Computed values

MgPd9Te2 [P4/mmm]
functional: r2SCAN
ΔEf: -0.28 eV atom⁻¹

BaAu2In [R-3m]
functional: r2SCAN
average volume per atom: 27.8 Å^3/atom

Y12Ni5Ga [Immm]
functional: r2SCAN
C11: 95.8 GPa
C12: 36.7 GPa
C13: 43.8 GPa
C22: 97.0 GPa
C23: 35.7 GPa
C33: 103 GPa

TaV2B4 [Immm]
functional: r2SCAN
C11: 646 GPa
C12: 158 GPa
C13: 115 GPa
C22: 529 GPa
C23: 167 GPa
C33: 638 GPa

Ti6O2N [Pnnm]
functional: r2SCAN
C11: 390 GPa
C12: 105 GPa
C13: 106 GPa
C22: 388 GPa
C23: 99.2 GPa
C33: 391 GPa

Pd9InSn2 [P4/mmm]
functional: r2SCAN
Drude plasma frequency: 3.63 eV
root-mean-square Fermi velocity: 3.74 ×10⁵ m/s
product of resistivity and mean free path: 16.2 ×10⁻¹⁶ Ω m²
smallest intraband plasma frequency: 3.32 eV
maximum plasma frequency: 3.78 eV
electrical resistivity times electron mean free path (ρ·λ) for transport along the best axis: 15.7 ×10⁻¹⁶ Ω m²

Gd2MgTl [Fm-3m]
functional: r2SCAN
gadolinium 5d occupation number per atom: 2.3
mean energy of the filled gadolinium 5d states measured from the Fermi level: -1.46 eV
gadolinium 4f occupation number per atom: 7.0
mean energy of the filled gadolinium 4f states measured from the Fermi level: -5.71 eV
thallium 6s occupation number per atom: 1.4
mean energy of the filled thallium 6s states measured from the Fermi level: -6.91 eV

V5MoCr4 [P4/mmm]
functional: r2SCAN
log-log slope of magnetic moment versus volume: 4.43
bulk modulus under hydrostatic loading: 145 GPa

spinel CuFeCr4S8
functional: r2SCAN
sulfur 3p occupation number per atom: 4.7
occupied S 3p band centre relative to the VBM: -3.51 eV

Rb2GdErS4 [P-3m1]
functional: r2SCAN+rVV10
conduction-band effective mass parallel to the ab plane: 0.59 m₀
electron mass parallel to the c-axis: 0.96 m₀

RhHf2N2 [I4/mmm]
functional: r2SCAN
real part of the dielectric function at 633 nm: 4.8
imaginary part of the dielectric function at 633 nm: 4.3

NaLi2Co(CO3)(PO4) [P21]
functional: r2SCAN+U
hole effective mass along [010]: 19 m₀

Ba2Sr2Pt3 [C2/m]
functional: r2SCAN
Drude plasma frequency: 1.85 eV
root-mean-square Fermi velocity: 3.26 ×10⁵ m/s
product of resistivity and mean free path: 54.5 ×10⁻¹⁶ Ω m²
smallest intraband plasma frequency: 1.56 eV
maximum plasma frequency: 2.20 eV
electrical resistivity times electron mean free path (ρ·λ) for transport along the best axis: 41.5 ×10⁻¹⁶ Ω m²

KSrCuBr5 [C2/c]
functional: r2SCAN+U+rVV10
minimum Cu–Br interatomic distance: 2.39 angstrom
minimum Sr–Br interatomic distance: 2.93 angstrom
minimum K–Br interatomic distance: 3.17 angstrom

Ti5Ta5Si6 [Amm2]
functional: r2SCAN
ε2 at 3 eV excluding the intraband (Drude) term: 14
ε2 at 5 eV excluding the intraband (Drude) term: 9.7

Cs4AgAuP2 [C2/m]
functional: r2SCAN+rVV10
ΔEf: -0.52 eV atom⁻¹

Ba2TeSe [R-3m]
functional: r2SCAN+rVV10
average Bader volume of Ba: 29.2 Å^3
average Bader volume of Te: 54.3 Å^3
average Bader volume of Se: 45.2 Å^3

In2Se2S [C2/m]
functional: r2SCAN+rVV10
occupied S 3p band centre relative to the VBM: -2.25 eV

PtSc6O12 [R-3]
functional: r2SCAN
average volume per atom: 11.3 Å^3/atom

Ni2TeSe [Cm]
functional: r2SCAN
unscreened Drude plasma frequency ħω_p: 3.20 eV
minimum unscreened plasma energy over polarizations: 1.83 eV
lowest plasmon frequency: 17.95 eV
quasi-static Q_LSPR (−ε1/ε2) at 633 nm: 0.78
solar-weighted absorptance of an optically thick sample: 36 %
T_lum (film thickness 10 nm): 41 %

HfSnSe3 [P21/m]
functional: r2SCAN+rVV10
C46: 1.8 GPa

InTa6Cl18 [R-3]
functional: r2SCAN
magnitude of the Ta quadrupole coupling constant: 993 MHz
highest nuclear quadrupole resonance frequency of tantalum: 213 MHz

Pr2Ta3O8Se2 [Pnnm]
functional: r2SCAN
selenium 4p occupation number per atom: 4.6
occupied Se 4p band centre relative to the VBM: -2.82 eV

Zr4CSe5 [C2/m]
functional: r2SCAN
minimum Zr–C interatomic distance: 2.34 angstrom
minimum Zr–Se interatomic distance: 2.64 angstrom

K3TlMn2Br9 [P-3m1]
functional: r2SCAN+U+rVV10
mean energy of the filled manganese 3d states measured from the Fermi level: -3.62 eV
bromine 4p occupation number per atom: 5.6
mean energy of the filled bromine 4p states measured from the Fermi level: -2.13 eV

Mg2CrTaO6 [P21/m]
functional: HSE06
calculated energy band gap: 3.94 eV

Rb2CdNp2Se6 [C2/m]
functional: r2SCAN+rVV10
rubidium 4p occupation number per atom: 6.0
occupied Rb 4p band centre relative to the VBM: -10.68 eV
cadmium 4d occupation number per atom: 10
occupied Cd 4d band centre relative to the VBM: -7.95 eV
neptunium 6d occupation number per atom: 2.3
neptunium 5f occupation number per atom: 3.9

Ag2InGaSe4 [I-4]
functional: r2SCAN+rVV10
magnitude of the Ga quadrupole coupling constant: 1.14 MHz
highest nuclear quadrupole resonance frequency of gallium: 0.572 MHz
Vzz at the Se nucleus: -17.1 ×10²¹ V/m²
electric field gradient asymmetry η at the selenium nucleus: 0.78

Ca2AlF7 [Pnma]
functional: r2SCAN
incompressibility: 78 GPa

LaCu2Sn2 [P4/nmm]
functional: r2SCAN
Drude plasma frequency: 4.22 eV
root-mean-square Fermi velocity: 6.34 ×10⁵ m/s
product of resistivity and mean free path: 18.6 ×10⁻¹⁶ Ω m²
smallest intraband plasma frequency: 3.47 eV
maximum plasma frequency: 4.55 eV
electrical resistivity times electron mean free path (ρ·λ) for transport along the best axis: 16.1 ×10⁻¹⁶ Ω m²

CaRuIrC2 [I-4m2]
functional: r2SCAN
CIELAB lightness L*: 69
redness (a*): -3
b* value: 7
CIELAB chroma: 7

Ba3Au3Sn8 [C2/m]
functional: r2SCAN
barium 5p occupation number per atom: 6.0
mean energy of the filled barium 5p states measured from the Fermi level: -14.02 eV
gold 5d occupation number per atom: 9.7
mean energy of the filled gold 5d states measured from the Fermi level: -4.77 eV
tin 5s occupation number per atom: 1.6
mean energy of the filled tin 5s states measured from the Fermi level: -7.19 eV